Calculated properties

We ran HSE06 on the calcium–germanium complex (Ca_Y–Ge_Y) in cubic Y2O3 (#206) (charge +2, spin 1, on the Y site with 6 O at a mean 2.28 Å and the Y site with 6 O at a mean 2.28 Å, about C1 symmetry, nucleus: Ca with 6 O at 2.30 to 2.68 Å, part of the defect, 2.38 Å from the atom with the most spin) (remark: the isotropic part lacks core polarization) and found that its smallest principal ⁴³Ca hyperfine interaction constant by absolute value is 1.28 MHz, its ⁴³Ca principal hyperfine constant A_2 (middle in magnitude) is 1.35 MHz and its ⁴³Ca principal hyperfine constant A_3 (largest in magnitude) is 1.42 MHz.